Computed values

reaction Cu(CH3N(CH3)CH2C(CH3)O)(dmap)* → Cu(dmap)* + CH3N(CH3)CH2C(CH3)O* on Al/Cu-terminated θ-CuAl2(101), dmap: 1-dimethylamino-2-propoxide
functional: r²SCAN+rVV10//rev-vdW-DF2
remark: this method puts whole depositions too far uphill; a bond is so stretched that an adsorbate may be little more than its pieces
reaction energy (each species adsorbed separately): -1.81 eV

reaction Mo((CH3)3CN)2(N(CH3)2)2* → Mo((CH3)3CN)2(CH3NCH2)(N(CH3)2)* + H* on Mo(110) precovered with 4.6 CN per nm², in-plane cell area 1.75 nm²
functional: RPBE//rev-vdW-DF2
remark: this method puts whole depositions too far uphill; the surface itself rearranges; the layer rearranges into a higher form than its reference, and a lower one may exist
reaction energy (each species adsorbed separately): -0.82 eV

SiOC(CH3)(CHC(CH3)(O))* → acac* + Si* on the Ir(100) surface, acac: acetylacetonate
functional: optB88-vdW//rev-vdW-DF2
remark: not checked against measurements
reaction energy (each species adsorbed separately): -0.26 eV

Si2H6* → 2 SiH3* on Cl-precovered Ru(0001) (5.9 Cl/nm²), in-plane cell area 1.02 nm²
functional: RPBE//rev-vdW-DF2
remark: not checked against measurements; an adsorbate has partly split; it may split as it lands
reaction energy (each species adsorbed separately): -0.91 eV

reaction Al(CH3CH(CH2)CH3)* + H* → Al* + CH3CH(CH3)CH3* on Al-terminated D023-ZrAl3(110)
functional: r²SCAN+rVV10//rev-vdW-DF2
remark: this method puts whole depositions too far uphill
reaction energy (each species adsorbed separately): -0.13 eV

the reaction CH3CH(CH3)NCCH2* → CH3C(CH3)NCCH2* + H* on Ni/Si-terminated NiSi(010) (axes b < a < c)
functional: rev-vdW-DF2
remark: not checked against measurements
reaction energy (each species adsorbed separately): 0.15 eV

surface step Ni(PF3)(ads) → Ni(ads) + PF3(ads) on NiAl(100) with Al termination
functional: r²SCAN+rVV10//rev-vdW-DF2
remark: this method puts whole depositions too far uphill
reaction energy (each species adsorbed separately): -0.32 eV

dissociation of adsorbed PFO into adsorbed PF and O on Pt(111)
functional: optB88-vdW//rev-vdW-DF2
remark: not checked against measurements
reaction energy (each species adsorbed separately): 0.77 eV